{"compound": "Mg3ZnO4", "space_group": "Cmmm, No. 65", "system": "vacant oxygen site, 4h site at (0.25, 0, 0.5)", "method": "r²SCAN with HSE06 band edges", "remark": "further charges may be stable", "E_ZPL (hole capture, initial charge +1) [eV]": 2.70, "E_rel (h⁺ capture at q = +1) [eV]": 1.04, "average vibrational quantum for hole capture by a center of charge +1 [meV]": 57, "Huang–Rhys factor (lower bound) for hole capture in the +1 charge state": 18.3, "classical hole capture barrier from the configuration coordinate diagram (initial charge +1) [eV]": 0.66, "free-to-bound emission peak (radiative hole capture, initial q = +1) [eV]": 1.65}
{"compound": "fergusonite YNbO4", "space_group": "C2/c", "system": "Nb and Y on each other's sites, charge: 0", "method": "r2SCAN", "formation energy of a close antisite pair [eV]": 2.60}
{"compound": "(103)-oriented BaRh2P2 surface", "space_group": "I4/mmm, No. 139", "system": "terminated by Rh over P", "method": "r2SCAN", "perpendicular relaxation of the outermost rhodium atoms away from the slab's central plane [Å]": -0.27}
{"compound": "(101)-oriented L10 PtZn surface", "system": "terminated by PtZn over PtZn", "method": "r2SCAN", "work function Φ [eV]": 5.02}